[r²SCAN] CeRuCu in Pnma: density = 9.45 g/cm³, cohesive energy = 4.95 eV/atom, states at Fermi level = 0.541 per eV per atom
[GGA-PBE] cubic Na2NiCl6 in Fm-3m, No. 225: density = 2.49 g/cm³, cohesive energy = 2.74 eV/atom
[r²SCAN] tetragonal RbBiF4 in P4/mmm, No. 123: density = 5.86 g/cm³, cohesive energy = 3.84 eV/atom; vs expt.: RbBiF4 (Fm-3m): density = 6.3 g/cm³
[r²SCAN] tetragonal K2RuTaO6 in P4/mmm, No. 123: density = 6.20 g/cm³, cohesive energy = 5.44 eV/atom
[r²SCAN] tetragonal Ba4In2O5Cl4 in P4/mmm, No. 123: density = 5.27 g/cm³, energy above competing phases = 55 meV/atom, cohesive energy = 4.71 eV/atom
[r²SCAN] Bf-TiB: density = 4.60 g/cm³, energy above competing phases = 5 meV/atom, cohesive energy = 6.33 eV/atom, states at Fermi level = 0.46 per eV per atom; vs expt.: TiB (Pnma): density = 4.5 g/cm³, cohesive energy = 6.05 eV per atom (298 K)
[r²SCAN] orthorhombic SrPdGe in Pnma, No. 62: density = 6.75 g/cm³, energy above competing phases = 92 meV/atom, states at Fermi level = 0.55 per eV per atom
[r²SCAN] tetragonal HfGeS in P4/nmm, No. 129: density = 9.02 g/cm³, energy above competing phases = -42 meV/atom, cohesive energy = 5.58 eV/atom, states at Fermi level = 0.13 per eV per atom; vs expt.: density = 9.09 g/cm³ (tetragonal, X-ray density)